formula; system; functional; remark; 298 K enthalpy of the transition structure for elementary step 2 of 2 on the singlet PES relative to infinitely separated reactants [kJ/mol]
reaction of Ir(acac)(CO)2 with TiCl4 in the gas phase to give IrCl(CO)2 and Ti(acac)Cl3; acac: acetylacetonate; PBE0-D3(BJ)//ωB97X-D3(BJ); not checked against measurements; -36.2